Simulation summary

GeAsSe (space group Pnna), Ag_i defect / r2SCAN+rVV10 (remark: this charge state isn't settled) / distance from the Ag atom to its nearest neighbour, Se (charge +1): 2.56 Å / distance from the Ag atom to its nearest neighbour, Se (charge -1): 2.54 Å